DFT results

AgCu2GaS4 (#31), Zn_{Ga} defect, 1 in 4
functional: SG4
electronic density of states near the Fermi level (within about 0.4 eV): 0.678 states/eV per atom